Formula; Symmetry; Method; Result
BiGaCl₆; R-3; GGA-PBEsol; E_f -1.04 eV atom⁻¹
MgHfPd2; Fm-3m; HSE; "electronic density of states near the Fermi level (within about 0.2 eV) 0.457 states/eV per atom; mean Fermi speed 7.426 10⁵ m/s; shear modulus (VRH average) 42.83 GPa; Hill Young's modulus EH 116.2 GPa; second-order elastic constant C11 176.0 GPa; second-order elastic constant C12 114.7 GPa"